Simulation summary

Q: What does rev-vdW-DF2 give for an adsorbed Ru atom on the Al-terminated RuAl(100) surface precovered with 14.0 O atoms/nm² (cell cross-section 1.07 nm^2) (remark: this method missed its lab check on clean surfaces; the surface itself rearranges; an adsorbed atom has sunk below the surface; an adsorbed state may be short-lived; the layer has a lower arrangement that the search missed; may include a further rebuilding of the surface)?
A: The formation energy relative to Ru(s) is 0.93 eV and the weakening of adsorption relative to the clean surface (positive if weaker) is -0.60 eV.

Task: estimate the RPBE//r2SCAN+rVV10 result for the reaction OH(surface) + HCl(g) → Cl(surface) + H2O(g) on hydroxylated m-HfO2(001) (7.6 bridging OH nm⁻²) after exchange of 5.7 OH nm⁻² for Cl (1.05 nm^2 surface supercell) (remark: not checked against measurements).
Answer: mean energy of reaction for building up this coverage from zero 0.06 eV and mean energy of reaction for raising the coverage from 3.8 per nm² to this value 0.30 eV

Task: estimate the HSE06 on r2SCAN+rVV10 geometries result for ZrO2, polar orthorhombic phase (Pca21) ((111) thin film under -1% biaxial strain) (remark: not checked against measurements).
Answer: computed band gap 5.54 eV

Q: What does r2SCAN-D4//ωB97X-D3(BJ) give for the gas-phase dissociative ionization e⁻ + InMe(hfac) → InMe + hfac⁺ (rearranged) + 2 e⁻ (hfac: hexafluoroacetylacetonato) (remark: not checked against measurements)?
A: The reaction threshold energy from thermochemistry at 0 K is 12.97 eV.

Q: What does r2SCAN+rVV10 give for Ti_Se point defect in suspended monolayer 2H-MoSe2 (remark: a lower bound, as the guest's own compounds aren't counted; not checked against measurements)?
A: The formation energy of the neutral defect (Mo-rich, Ti from hcp Ti) is 1.52 eV and the formation energy of the neutral defect (Se-rich, Ti from hcp Ti) is 2.54 eV.

Q: What does transition-state theory with Eckart tunneling on CCSD(T)//ωB97X-D3(BJ) give for the reaction of RhH(CO)4 with SiH4 to form Rh(SiH3)(CO)4 and H2 in the gas phase (remark: not checked against measurements; its basis overbinds saddles with such heavy atoms, so the barrier is probably too low)?
A: The log10(k_∞/cm³ molecule⁻¹ s⁻¹) at 100 °C is -43.8, the log10(k_∞/cm³ molecule⁻¹ s⁻¹) at 200 °C is -37.4, the log10(k_∞/cm³ molecule⁻¹ s⁻¹) at 300 °C is -33.1 and the log10(k_∞/cm³ molecule⁻¹ s⁻¹) at 400 °C is -30.1.

Task: estimate the ωB97M-V//r2SCAN+rVV10 result for the reaction O-H* + Mo(cht)(CO)3 → O-Mo(CO)3(cht·H)* (Mo(cht)(CO)3 = tricarbonyl(cycloheptatriene)molybdenum) at a full inhibitor layer of trimethoxy(propyl)silane (bound by Si(nPr)(OMe)3 + H* → SiC5H13O2* + CH4O; 2.8 per nm²), less one molecule per cell, on amorphous SiO2 film surface with an areal OH density of 4.1/nm² (simulation cell cross-section 1.45 nm²) (remark: not checked against measurements; an unconfirmed saddle; one patch of a glass that a learned potential made; the slab has a lower form).
Answer: transition-state energy relative to the separated reactants 0.49 eV, activation barrier relative to the adsorbed state 1.52 eV and shift of the transition-state energy by the inhibitor, inhibited less uninhibited surface, each at its best site 0.46 eV

Q: What does r2SCAN-D4/SMD//B3LYP-D4 give for the aqueous-phase reaction of HF2⁻ with Si(OH)F2-SiH3 (Si cluster model) that breaks the Si-Si bond (3 extra explicit H2O, [etchant] = 1 M, associative pathway) (remark: this method missed its lab check)?
A: The Gibbs free energy of the reactant complex relative to the separated reactants at 25 °C is 9.9 kJ/mol, the first transition-state free energy with respect to infinitely separated reactants (silicon–fluorine bond formation and hydrogen transfer, 25 °C) is 18.8 kJ/mol, the Gibbs free energy of the first intermediate (adduct) relative to the separated reactants at 25 °C is -7.1 kJ/mol, the ΔG(TS2) vs. separated reactants (Si–F formation, 3 H transfers, 25 °C) is 28.9 kJ/mol, the G_rel of intermediate 2 (adduct, 25 °C, reference: reactants at infinite separation) is -13.3 kJ/mol and the Gibbs energy of the third transition state relative to the separated reactants (Si-Si breaks, 25 °C) is 43.6 kJ/mol.

Q: What does HSE06 (partly with r2SCAN force constants) + T-matrix and Boltzmann transport give for Fe_Ga in β-Ga2O3 (octahedral Ga site, charge +2, 3 unpaired electrons, no free-carrier scattering, 1e20 defects/cm³, averaged over directions) (remark: the same calculation in r2SCAN missed its lab check on dopants that give free carriers; the defect's scattering is probably a little low; leaves out scattering by the defect's spin or reorientation; the change in the bonds probably reaches beyond the atoms calculated)?
A: The lattice thermal conductivity κ_L at 300 K including only the force-constant perturbation of the defect is 14.5 W/mK.

Q: What does harmonic transition-state theory on optB88-vdW//rev-vdW-DF2 give for the reaction WOI4* → WI4* + O* on W(110) (remark: the same calculation in rev-vdW-DF2 missed its lab check on barriers; no saddle, as the path falls straight to the products; a reactant or product has no intact minimum; further bonds break past the saddle)?
A: The log10 of the reverse rate coefficient in s⁻¹ per surface site at 300 °C, for unit coverages of the reacting species is 5.0.

Q: What does r2SCAN on HSE06 geometries give for Ga_As in zinc-blende GaAs (F-43m) (charge +1, spin 3/2, about Td symmetry, nucleus: Ga with 4 Ga at 2.56 to 2.59 Å, part of the defect and with the most spin) (remark: the ground state is unsure)?
A: The ∫(ρ↑ − ρ↓) dV over the atom's Voronoi cell is 0.718 electrons.

Q: What does r2SCAN+rVV10 give for rutile-structured TiO2 with Ti-site co-substitution of 1 Nd and 1 Ta per 8-f.u. supercell (relaxed to zero stress, lowest-energy configuration sampled, SG P1) (remark: not checked against measurements; functionals give different forms of the rutile cell; 4f levels left out)?
A: The O weight at the valence band maximum (VBM) is 0.98, the Ti contribution to the conduction band minimum is 0.92 and the O contribution to the conduction band minimum is 0.05.

Q: What does DFT-PBEsol give for 3-atom Al cluster on H-passivated Si(111) with one H per surface Si atom (prior to any reaction with the substrate) (remark: the same calculation in r2SCAN+rVV10 missed its lab check; rests on an intact structure that is metastable against reacting with the surface; the flat form may be barely stable, or a saddle; the flat form isn't level)?
A: The energy of the heaped or upright form less the flat-lying form is 0.31 eV.

Q: What does rev-vdW-DF2 give for CCHCHCHCC* dissociation into CCHCHCHC* and C* on Ir(211)?
A: The carbon–carbon distance in the transition structure (bond being broken) is 2.07 Å, the absolute value of the transition-state imaginary frequency, frozen slab is 326 1/cm, the net Bader charge of the adsorbate at the transition state is -0.83 e and the ZPE(TS) − ZPE(reactant state) is -0.05 eV.

Q: What does PW6B95-D3(BJ)//ωB97X-D3(BJ) give for an intermediate of the gas-phase ligand exchange Ru(dmpd)2 + AlH3 → RuH(dmpd) + AlH2(dmpd) (singlet, with both the old and the new bonds; dmpd: 2,4-dimethylpentadienyl) (remark: not checked against measurements)?
A: The H − H(separated reactants) at 298 K is -96.7 kJ/mol.

Task: estimate the ωB97M-V//PBE0-D3(BJ) result for gaseous Cr(nacnac)3 (nacnac: N,N'-dimethyl-2,4-pentanediiminato).
Answer: ground-state spin multiplicity 4

Task: estimate the DFT-r2SCAN result for polar orthorhombic (Pca21) HfO2 with Sc on 12.5% of the cation sites and Nb on 12.5% of the cation sites (cell relaxed to zero stress, single Hf24Sc4Nb4O64 SQS, all units switched together via the tetragonal structure) (remark: the same calculation in r2SCAN+rVV10 missed its lab check; real films switch at far lower fields).
Answer: intrinsic E_c from the steepest slope of the path (forward) 13.5 MV/cm and ideal coercive field from the steepest point of the switching energy profile, backward 15.5 MV/cm

Task: estimate the r2SCAN+rVV10//rev-vdW-DF2 result for AlH(N(CH3)2) on Al3Ta(110), Al termination (remark: the same calculation in rev-vdW-DF2 missed its lab check).
Answer: formation energy referenced to solid Al and gas-phase CH4, NH3 and H2 0.69 eV

Task: estimate the rev-vdW-DF2 result for solid C4H16B2N2 (SMILES C[N+]1(C)[BH2-][N+](C)(C)[BH2-]1) (crystalline molecular solid, P-1 symmetry, primitive-cell Z = 1) (remark: this method missed its lab check on differences between like compounds).
Answer: ΔZPE of sublimation -3.5 kJ/mol

Task: estimate the ωB97X-D3(BJ) result for the pre-reaction complex of the gas-phase reaction MoOF4 + B(OH)(OSiH3)2 → Mo(OB(OSiH3)2)(OH)F4 (singlet; second reactant: a molecular model of boron's hydroxyl; surface modeled: silica).
Answer: ΔS(298 K, 1 bar) relative to separated reactants -165.0 J/(mol K) and sum of Hirshfeld charges on the atoms of the first reactant -0.10 e

Q: What does RPBE//rev-vdW-DF2 give for the elementary step *OH → *H + *O on the N/Ti-terminated (100) surface of TiN?
A: The activation barrier relative to the adsorbed reactant is 1.15 eV.

Task: estimate the RPBE result for a Si dangling bond (backed by two Si and one O) near the interface of SiO2 on Si(001) (model 3) (0.7 Å into the Si from interface 2, total charge 0, reaction: Si• + H2 → Si-H + H) (remark: one path at one site in one model; the released atom ends up bonded, not free; the same calculation in HSE06 missed its lab check).
Answer: ΔE‡ (forward) 0.36 eV

Task: estimate the r2SCAN+rVV10//rev-vdW-DF2 result for the reaction CH3Cl* → CH3* + Cl* on Ni(111) (remark: the same calculation in rev-vdW-DF2 missed its lab check).
Answer: activation barrier relative to the adsorbed reactant 0.33 eV and transition-state level on the energy profile, with the gas-phase reactant as zero -0.26 eV

Q: What does HISS give for an O dangling bond (backed by one Hf) near the interface of amorphous HfO2 on monolayer WSe2 (1.3 Å into the amorphous HfO2 from interface 1) (remark: one site in one model; the same calculation in HSE06 missed its lab check)?
A: The ε(+1/-1) − E_VBM (monolayer WSe2) is 0.23 eV.

Task: estimate the detailed balance with unit sticking on r2SCAN+rVV10//rev-vdW-DF2 result for NH3 adsorbed on the Hf/N-terminated HfN(100) surface (remark: the same calculation in rev-vdW-DF2 missed its lab check on binding energies; the program warned about an electronic state).
Answer: log10 k_des(200 °C) in s⁻¹ 3.4, log10 k_des(300 °C) in s⁻¹ 5.4 and log10 k_des(400 °C) in s⁻¹ 6.7

Q: What does scalar-relativistic CCSD(T) give for a pair of neutral Zn and Ta atoms in vacuum (lowest unrestricted SCF solution located) (remark: unlike r2SCAN's)?
A: The net number of unpaired electrons at 2 Å is 3, the net number of unpaired electrons at 2.2 Å is 3, the net number of unpaired electrons at 2.4 Å is 3 and the net number of unpaired electrons at 2.6 Å is 3.

Q: What does HSE06 on r2SCAN geometries give for a Ga atom (bonded to 5 O; to 4 O without the defect; 3.24 Å from the defect) at an O vacancy holding one H (charge +1; as H on metal; the missing O was bonded to 1 In and 2 Ga; nearest metals Ga at 1.8 Å, In at 2.1 Å, Ga at 2.8 Å, Ga at 3.2 Å and Ga at 3.2 Å) in amorphous In-Ga-Zn oxide (In:Ga:Zn = 1:3:2) (remark: such values missed their lab check; a learned potential made the glass)?
A: The C_Q (e²qQ/h) of ⁷¹Ga is -11.4 MHz.

Task: estimate the PBEsol on HSE06 geometries result for V_Hf in ordered Hf0.5Zr0.5O2 (Pc) (polar orthorhombic phase, Hf and Zr in alternate (001) planes, charge -1, spin 1/2, about C1 symmetry, nucleus: Zr with 7 O at 1.98 to 2.29 Å, 4.63 Å from the atom with the most spin) (remark: the state is in doubt; the isotropic part is numerically unsure by about 3 MHz; the isotropic part lacks core polarization).
Answer: isotropic ⁹¹Zr HFCC 0.75 MHz

Q: What does HSE06 on r2SCAN geometries give for an O atom (bonded to 1 In, 1 Ga and 2 Zn; 2.81 Å from the defect) at interstitial H (charge -1; as H on metal; nearest metals In at 1.8 Å, Ga at 2.6 Å, Zn at 2.7 Å, Zn at 2.7 Å and In at 2.7 Å) in a-In–Ga–Zn–O with cation ratio In:Ga:Zn = 2:1:1 (remark: such values missed their lab check; a learned potential made the glass; usually not the lowest form at this charge; includes a lasting rearrangement of the glass)?
A: The ¹⁷O QCC (C_Q) is 1.91 MHz.

Q: What does LAK give for LuOs2 (P63/mmc) (remark: not checked against measurements)?
A: The G/A (ballistic) across (0001) is 0.898 ×10¹⁵ S/m², the G/A (ballistic) across (10-10) is 0.499 ×10¹⁵ S/m², the G/A (ballistic) across (11-20) is 0.509 ×10¹⁵ S/m², the G/A (ballistic) across (10-11) is 0.669 ×10¹⁵ S/m² and the average Sharvin conductance per unit area over all plane orientations is 0.694 ×10¹⁵ S/m².

Task: estimate the rev-vdW-DF2 result for MoO2I2/Mo(110).
Answer: change in zero-point energy upon adsorption 0 eV, q_Bader(ads) -2.30 e, Δφ on adsorption at 1.12 nm² per adsorbate -0.61 eV and highest harmonic vibrational frequency of the adsorbate 466 1/cm

Q: What does ωB97M-V/C-PCM//B3LYP-D4 give for aqueous Si–N hydrolysis (cluster: Si(NH2)3-N(CH3)SiH3, model for: SiCN, reagent: H2O, assisting species: H3PO4) (3 extra explicit H2O, [etchant] = 1 M, associative pathway) (remark: this method missed its lab check)?
A: The ΔG(TS4) vs. separated reactants (Si-O formation, 25 °C) is 16.9 kJ/mol, the ΔG(separated reactants → adduct Int4) at 25 °C is -8.1 kJ/mol, the ΔG of the fifth intermediate (adduct) vs. separated reactants at 25 °C is -85.2 kJ/mol, the relative free energy of TS6 (Si-O scission, 25 °C, isolated reactants = 0) is 0.8 kJ/mol, the Gibbs free energy change ΔG from the free reactants to the 6th intermediate (adduct) at 25 °C is -16.7 kJ/mol and the free energy of the seventh intermediate, an adduct, with respect to the isolated reactants at 25 °C is -49.1 kJ/mol.